DFT results

rhombohedral MgCa3C4N8 in R-3m was studied in DFT (LDA) (remark: doubtful: it includes the strain energy of another functional's geometry), where its E_form equals -1.0 eV atom⁻¹.